Calculations on gaseous GeBr2 (name: dibromogermylene) with ωB97X-D3(BJ) yield a zero-point vibrational energy of 0.044 eV.
With ωB97X-D3(BJ), we obtain for gaseous WCl5(NEtMe)⁺ (doublet, cation of: pentachloro(ethylmethylamido)tungsten) (remark: the ion is at best metastable) a zero-point vibrational energy of 3.229 eV.